Calculated properties

When the gas-phase ligand exchange Sc(acac)3 + BH3 → ScH(acac)2 + BH2OC(CH3)(CHC(CH3)(O)) (acac: acetylacetonate) is calculated with transition-state theory with Eckart tunneling on r²SCAN-D4//ωB97X-D3(BJ) (remark: not checked against measurements), the base-10 logarithm of the limiting high-pressure rate constant k∞ in cm³ molecule⁻¹ s⁻¹ at 100 °C is -27.9, the base-10 logarithm of the limiting high-pressure rate constant k∞ in cm³ molecule⁻¹ s⁻¹ at 200 °C is -25.0, the base-10 logarithm of the limiting high-pressure rate constant k∞ in cm³ molecule⁻¹ s⁻¹ at 300 °C is -23.1 and the base-10 logarithm of the limiting high-pressure rate constant k∞ in cm³ molecule⁻¹ s⁻¹ at 400 °C is -21.7.